Computed values

## Nb3 Os3 Ta1 Ti1 (Pmma, orthorhombic)
DFT (r2SCAN) results
net moment: 0.00 μB per atom

## Ag1 Au1 Na4 P2 (C2/m, monoclinic)
HSEsol results
net moment: 0.00 μB per atom

## I1 Mo1 S1 (F-43m, cubic)
DFT (r2SCAN) results
net moment: 0.00 μB per atom

## La2 O4 Pt1 (I4/mmm, tetragonal)
hybrid DFT (HSE06) results
net moment: 0.00 μB per atom

## O6 Pd3 Rb1 (Cm, monoclinic)
HSE06+D3 results
net moment: 0.00 μB per atom

## potassium hexaiodotellurate (Fm-3m, cubic)
r²SCAN+rVV10 results
net moment: 0.00 μB per atom

## calcium manganese pyrophosphate (P-1, triclinic)
r²SCAN+U results
net moment: 0.00 μB per atom

## Na4 P2 Se6 (Cmce, orthorhombic)
DFT (r2SCAN) results
net moment: 0.00 μB per atom

## Ag1 Cl5 Hg1 Mn1 (Cc, monoclinic)
r²SCAN+rVV10 results
net moment: 0.00 μB per atom

## europium oxysulfate (I-42m, tetragonal)
DFT (r2SCAN) results
net moment: 1.33 μB per atom

## B2 Nb1 Ni2 Ta1 (Pmc21, orthorhombic)
DFT-PBE results
net moment: 0.00 μB per atom

## S4 Si1 V2 (Pmna, orthorhombic)
DFT (r2SCAN) results
net moment: 0.00 μB per atom

## Mn2TaAs2F3 (C2)
PBE0 results
net moment: 0.00 μB per atom

## CuBe2AlSe4 (I-4)
DFT (r2SCAN) results
net moment: 0.00 μB per atom

## B2 C7 W8 (R-3m, rhombohedral)
DFT (r2SCAN) results
net moment: 0.00 μB per atom

## MgMoO4·H2O (P-1, triclinic)
DFT (r2SCAN) results
net moment: 0.00 μB per atom